| formula | symmetry | case | functional | remark | result |
|---|---|---|---|---|---|
| CdZn4S3Se2 | I-4m2 | (100) surface, 5.9 Å film | r2SCAN meta-GGA | - | mean distance to the nearest neighbour 2.352 Å; distance between the film's outermost nuclei 4.535 Å; shortest distance between two atoms 2.276 Å |
| GaIn$_5$Se$_3$S$_3$ | Cm, No. 8 | 2D sheet, 2 layers | HSE06+D3 | - | mean distance to the nearest neighbour 2.519 Å; height between the outermost atoms 13.87 Å; mean spacing of the layers 8.461 Å |
| (001) SnRu$_5$Sc$_6$ surface | Immm, No. 71 | 20.3 Å film | r2SCAN meta-GGA | - | mean distance to the nearest neighbour 2.739 Å; distance between the film's outermost nuclei 18.44 Å; shortest distance between two atoms 2.649 Å |
| Mo$_2$V$_5$ | - | (100)-oriented slab, about 9 Å thick ({332} on the underlying cubic axes), with Ta for the outermost V | GGA-PBEsol | - | mean distance to the nearest neighbour 2.535 Å; height between the outermost atoms 8.127 Å; distance from a replaced site to the nearest atom of the rest of the film 2.541 Å |
| (100) Ni$_4$MnGe surface | C2/m, No. 12 | 3.7 Å film | r2SCAN meta-GGA | - | mean distance to the nearest neighbour 2.397 Å; distance between the film's outermost nuclei 2.364 Å; shortest distance between two atoms 2.364 Å |
| (100) Ga$_2$Co$_5$Mn surface | I4/mmm, No. 139 | 8.0 Å film | GGA-PBEsol | - | mean distance to the nearest neighbour 2.372 Å; distance between the film's outermost nuclei 6.490 Å; shortest distance between two atoms 2.297 Å |
| (100) VScSb surface | Pnma, No. 62 | 10.7 Å film | r2SCAN meta-GGA | doubtful | mean distance to the nearest neighbour 2.733 Å; distance between the film's outermost nuclei 9.559 Å; shortest distance between two atoms 2.612 Å |
| (001) CoZrGe surface | P4/nmm, No. 129 | 12.8 Å film | r2SCAN meta-GGA | - | mean distance to the nearest neighbour 2.519 Å; distance between the film's outermost nuclei 10.18 Å; shortest distance between two atoms 2.418 Å |
| chromium sesquioxide (Cr$_2$O$_3$) | Immm, No. 71 | (010) surface plane, 3.9 Å film | r2SCAN meta-GGA | not the ground state | mean distance to the nearest neighbour 1.928 Å; distance between the film's outermost nuclei 2.184 Å; shortest distance between two atoms 1.899 Å |
| (100) NaRbO surface | P4/nmm, No. 129 | 10.1 Å film | HSE06 hybrid DFT | - | mean distance to the nearest neighbour 2.489 Å; distance between the film's outermost nuclei 8.942 Å; shortest distance between two atoms 2.212 Å |
| (110) Ag$_2$Ta$_3$ surface | I4/mmm, No. 139 | 9.5 Å film | r2SCAN meta-GGA | - | mean distance to the nearest neighbour 2.746 Å; distance between the film's outermost nuclei 7.267 Å; shortest distance between two atoms 2.668 Å |
| (010) GaNi$_2$S$_3$ surface | Cc, No. 9 | 16.2 Å film | r2SCAN meta-GGA | - | mean distance to the nearest neighbour 2.199 Å; distance between the film's outermost nuclei 14.90 Å; shortest distance between two atoms 2.143 Å |
| magnesium dicarbide (MgC$_2$) | P4$_2$/mnm, No. 136 | (100) surface plane, 7.8 Å film | HSE06 hybrid DFT | - | mean distance to the nearest neighbour 1.550 Å; distance between the film's outermost nuclei 6.755 Å; shortest distance between two atoms 1.243 Å |
| Ti2VC | P63/mmc | (11-20) surface, 4.4 Å film | r2SCAN meta-GGA | - | mean distance to the nearest neighbour 2.088 Å; distance between the film's outermost nuclei 3.008 Å; shortest distance between two atoms 2.013 Å |
| Hf4BiAsP2 | P-6m2 | (11-20) surface, 7.5 Å film | r2SCAN meta-GGA | - | mean distance to the nearest neighbour 2.570 Å; distance between the film's outermost nuclei 6.569 Å; shortest distance between two atoms 2.472 Å |
| (101) ZnCu$_2$I$_4$ surface | I-42m, No. 121 | 5.3 Å film | HSE06 hybrid DFT | - | mean distance to the nearest neighbour 2.544 Å; distance between the film's outermost nuclei 4.155 Å; shortest distance between two atoms 2.534 Å |
| Rh2NiIn3 | P-3m1 | (10-10) surface, 7.8 Å film | r2SCAN meta-GGA | - | mean distance to the nearest neighbour 2.614 Å; distance between the film's outermost nuclei 6.536 Å; shortest distance between two atoms 2.484 Å |
| InCu | - | (10-10)-oriented slab, about 11 Å thick, with Au for the outermost In | GGA-PBEsol | - | mean distance to the nearest neighbour 2.572 Å; height between the outermost atoms 8.825 Å; distance from a replaced site to the nearest atom of the rest of the film 2.542 Å |
| (110) BeGeN$_2$ surface | I-42d, No. 122 | 4.4 Å film | HSE06 hybrid DFT | - | mean distance to the nearest neighbour 1.687 Å; distance between the film's outermost nuclei 3.012 Å; shortest distance between two atoms 1.608 Å |
| (100) NiLa$_3$ surface | Pnma, No. 62 | 10.5 Å film | r2SCAN meta-GGA | - | mean distance to the nearest neighbour 2.765 Å; distance between the film's outermost nuclei 9.615 Å; shortest distance between two atoms 2.577 Å |
| (010) AuAsTe surface | Cm, No. 8 | 8.0 Å film | GGA-PBEsol | - | mean distance to the nearest neighbour 2.591 Å; distance between the film's outermost nuclei 6.547 Å; shortest distance between two atoms 2.506 Å |
| (11-20) TlAg$_2$NaSe$_2$ surface | P-3m1, No. 164 | 4.5 Å film | HSE06 hybrid DFT | - | mean distance to the nearest neighbour 2.732 Å; distance between the film's outermost nuclei 4.136 Å; shortest distance between two atoms 2.581 Å |
| IrPtSi | F-43m | (110) surface, 9.9 Å film | r2SCAN meta-GGA | - | mean distance to the nearest neighbour 2.414 Å; distance between the film's outermost nuclei 7.947 Å; shortest distance between two atoms 2.375 Å |
| (100) TiHfB$_4$ surface | I-4m2, No. 119 | 4.8 Å film | r2SCAN meta-GGA | - | mean distance to the nearest neighbour 1.954 Å; distance between the film's outermost nuclei 3.340 Å; shortest distance between two atoms 1.706 Å |
| TaCo5 | Cmmm | (100) surface, 3.6 Å film | r2SCAN meta-GGA | - | mean distance to the nearest neighbour 2.414 Å; distance between the film's outermost nuclei 2.060 Å; shortest distance between two atoms 2.340 Å |
| Pb5S4Te | Immm | (100) surface, 8.5 Å film | r2SCAN meta-GGA | - | mean distance to the nearest neighbour 2.751 Å; distance between the film's outermost nuclei 7.023 Å; shortest distance between two atoms 2.692 Å |
| (11-20) InZnZr$_4$C$_2$ surface | P-6m2, No. 187 | 8.3 Å film | r2SCAN meta-GGA | - | mean distance to the nearest neighbour 2.346 Å; distance between the film's outermost nuclei 6.628 Å; shortest distance between two atoms 2.154 Å |
| Hf2N2Se | Immm | (100) surface, 5.3 Å film | r2SCAN meta-GGA | - | mean distance to the nearest neighbour 2.179 Å; distance between the film's outermost nuclei 3.633 Å; shortest distance between two atoms 1.988 Å |
| (001) CrLaF$_6$ surface | Fm-3m, No. 225 | 4.2 Å film | HSE06 hybrid DFT | - | mean distance to the nearest neighbour 1.960 Å; distance between the film's outermost nuclei 3.651 Å; shortest distance between two atoms 1.825 Å |
| (100) Ni$_5$Pd$_2$Co$_2$ surface | C2/m, No. 12 | 5.1 Å film | GGA-PBEsol | - | mean distance to the nearest neighbour 2.379 Å; distance between the film's outermost nuclei 4.421 Å; shortest distance between two atoms 2.326 Å |
| WMo2AlN4 | P3m1 | (11-20) surface, 7.4 Å film | r2SCAN meta-GGA | - | mean distance to the nearest neighbour 1.927 Å; distance between the film's outermost nuclei 6.373 Å; shortest distance between two atoms 1.815 Å |
| Ni2CuIn2 | P3m1 | (11-20) surface, 4.2 Å film | r2SCAN meta-GGA | - | mean distance to the nearest neighbour 2.475 Å; distance between the film's outermost nuclei 2.956 Å; shortest distance between two atoms 2.408 Å |